Computed values

When gaseous TiMe3 (name: trimethyltitanium) is calculated with binary-encounter-Bethe (BEB) theory on G0W0 levels//ωB97X-D3(BJ) (remark: not checked against measurements), the Maxwellian electron-impact ionization rate coefficient at T_e = 2 eV is 6e-16 m³/s, the Maxwellian electron-impact ionization rate coefficient at T_e = 3 eV is 4.2e-15 m³/s, the Maxwellian electron-impact ionization rate coefficient at T_e = 5 eV is 2.4e-14 m³/s and the Maxwellian electron-impact ionization rate coefficient at T_e = 10 eV is 1.1e-13 m³/s.
We ran rev-vdW-DF2 on r2SCAN+rVV10 geometries on one Kr atom in amorphous Al3O3N (at one cell's bottleneck, centred 2 Å from the nearest atom of the undisturbed glass, closest contact Kr to Al 2.44 Å) (remark: not checked against measurements; a learned potential made the glass; bonds of the glass change; what the saddle joins is unconfirmed; the top is approximate, as no saddle converged) and found that its gas permeation barrier, taken as the maximum insertion energy along the easiest path through the glass with respect to the free gas is 6.11 eV and its E_TS − E_min for diffusion (TS: highest point of the easiest path through the glass, min: lowest-energy site) is 3.84 eV.
When the aqueous Si(GeH3)3-OH + HF reaction (Si–O cleavage, SiGe cluster model) (with 3 extra explicit water molecules and 1 M etchant, via an associative route) is calculated with PBE0-D3(BJ)/SMD//B3LYP-D4 (remark: this method missed its lab check; in ωB97M-V/SMD it lies below a neighboring minimum, so is no barrier from that side), the G_rel of the 1st TS (Si–F formation with 2-fold H transfer, 25 °C, separated reactants as reference) is 57.1 kJ mol⁻¹.
When a Pca2_1 Hf0.5Zr0.5O2(111) ferroelectric capacitor with Pt(111) electrodes under short-circuit boundary conditions (6 cation planes thick, ordered alloy, fcc Pt strained to fit the film, abrupt single-domain model, polarization counted from cubic fluorite, with Y in place of all the outermost cations and 1/2 O removed for each outermost cation at its top interface, polarized toward the top interface) is calculated with r2SCAN+rVV10 (remark: not checked against measurements; an electrode reconstructed), the bulk-normalized out-of-plane polarization at the film's midplane is 112 %.
When a Ge(La)-F(O) pair in hexagonal La2O3 (P-3m1) (charge +1, spin 1/2, on the O site with 6 La at a mean 2.73 Å, about Cs symmetry, nucleus: Ge with 4 O at 1.88 to 1.93 Å, part of the defect and with the most spin) is calculated with r2SCAN on HSE06 geometries (remark: this charge is never the stable one), the e²qQ/h of ⁷³Ge is 24.5 MHz and the Voronoi spin population of the atom is 0.420 electrons.
When the dissociation of adsorbed HCOOH into adsorbed CHOH and O on Mo(321) with 1.2 preadsorbed ethylbenzene molecules per nm² (1.67 nm² cell, PhEt: ethylbenzene) is calculated with r2SCAN+rVV10//rev-vdW-DF2 (remark: the same calculation in rev-vdW-DF2 missed its lab check on clean surfaces' barriers; any barrier to entering the layer is left out), the transition-state energy referenced to the vapour-phase reactant is -1.61 eV.
When the point defect Mo(Ga) in wurtzite GaN (P63mc) (charge +2, spin 1/2, about Cs symmetry, nucleus: Ga with 4 N at 1.93 to 2.03 Å, 3.26 Å from the atom with the most spin, mean of 2 alike) is calculated with DD-PBE0 on HSE06 geometries (remark: the isotropic part lacks core polarization), the A_iso(⁶⁹Ga) is 56.9 MHz and the dipolar hyperfine coupling T(⁶⁹Ga) (A∥ = A_iso + 2T) is 4.84 MHz.
We ran PBEsol on r2SCAN geometries on K migration by the vacancy mechanism in NiAl (Pm-3m) (on Al's site, paired with a vacancy of Al, rich limits set by the pure elements or spontaneous vacancies, ignoring other compounds) (remark: the same calculation in r2SCAN missed its lab check; diffusion in real samples may be far faster) and found that its activation energy for diffusion including vacancy formation in the nickel-rich limit is 2.46 eV and its activation energy for diffusion including vacancy formation in the aluminum-rich limit is 3.58 eV.
When O vacancy with 2 added F atoms near the monoclinic HfO2(001)/amorphous SiO2 interface (within monoclinic HfO2, 5.9 Å away from interface no. 1) is calculated with HSE06 hybrid DFT (remark: one site in one model; its depth differs with its charge), the total spin magnetization in charge state -2 is 0.00 μB.
When an O atom (bonded to 2 In and 1 Ga; 3.78 Å from the defect) at interstitial H (charge -1; as a hydroxyl; nearest metals Ga at 2.4 Å, Ga at 2.5 Å, In at 2.6 Å, Ga at 2.7 Å and In at 2.9 Å) in amorphous In-Ga-Zn oxide (In:Ga:Zn = 2:3:1) is calculated with LAK on r2SCAN geometries (remark: such values missed their lab check; a learned potential made the glass; it may ionize in a larger cell; metals trap two of the electrons, and in HSE06 such forms are almost never as stable as charge +1), the NQCC C_Q for ¹⁷O is 5.08 MHz.
When the etch step (*N)(*O)2Si(NH2) + HF(g) + NH3(g) → (*O)2SiF(NH2) + *NH + NH3(g) (HF breaking the Si-N back bond, with NH3 as the proton's relay) on NH2/OH/NH-terminated a-Si2N2O (1.7, 3.4 and 3.4 groups/nm², respectively) (attack on the 1.72 Å bond of the Si with pre-reaction bonds to O (1.63, 1.64 Å) and N (1.71, 1.72 Å), in a cell of 1.18 nm²) is calculated with r2SCAN+rVV10 (remark: its edge-sharing tetrahedra may be unusually reactive; one patch of a glass that a learned potential made; one site of one small amorphous model; the surface is metastable, as it has a lower form), the theoretical electronic band gap of the thin slab model at the end of the step, including surface states, with any evolved gas removed is 4.39 eV.
When Pd_3 cluster on the clean TiC(100) surface (non-reacted adsorption configuration) is calculated with RPBE (remark: the same calculation in r2SCAN+rVV10 missed its lab check), the flat-lying to heaped or upright conversion energy is 1.44 eV.